| compound | case | functional | remark | lasting energy change (of the relaxed slab holding the Br and whatever left it, at rest, over the untouched slab and the free projectile) [eV] |
|---|---|---|---|---|
| Br-passivated 2×1 Si(100) surface with each dimer atom capped by a single Br | one impact of a neutral 25 eV Br atom, incident along the normal, aimed at a point 0.1 Å from the highest Si atom, on a line that passes 0.77 Å from Br 2.1 Å above the top and 0.10 Å from Si at the top, slab at 0 K | r2SCAN | not checked against measurements; one trajectory, not a mean | 4.45 |